Calculated properties

Task: estimate the r2SCAN+SOC result for Ge3 La1 Pt1 (I4mm).
Answer: formation energy -0.79 eV/atom

Task: estimate the MACE-MPA-0 (machine-learned potential) result for Mo3 Pd1 Se8 (R-3).
Answer: formation energy -0.25 eV/atom